formula, symmetry, case, theory, result
W₂La₂O₇, "I4₁/a, #88", transition: Curie, r²SCAN+U fit to orders, T_C^MFA (total-energy mapping) 232 K; θ_CW (fit to energies of magnetic configurations) 232 K; spin-wave bandwidth (total-energy mapping method) 88 meV; spin-wave stiffness D from energy mapping 141 meV Å²
Cr₇AlO₁₂, "P3, #143", transition: Curie, r²SCAN+U fit to orders, T_C^MFA (total-energy mapping) 885 K; θ_CW (fit to energies of magnetic configurations) -384 K
KSbO3-type Mn₃Bi₃O₁₁, -, transition: Curie, r²SCAN+U fit to orders, T_C^MFA (total-energy mapping) 527 K; θ_CW (fit to energies of magnetic configurations) 527 K; spin-wave bandwidth (total-energy mapping method) 143 meV; spin-wave stiffness D from energy mapping 421 meV Å²
Os₄Fe₃Cs₃O₁₆, "P4̄3m, #215", transition: Curie, r²SCAN+U fit to orders, T_C^MFA (total-energy mapping) 1246 K; θ_CW (fit to energies of magnetic configurations) -1498 K; spin-wave bandwidth (total-energy mapping method) 179 meV; spin-wave stiffness D from energy mapping 2397 meV Å²